crystal, symmetry, functional, density of states within about 0.4 eV of the Fermi energy [states/eV per atom]
AgAl, I4mm, PBEsol, 0.355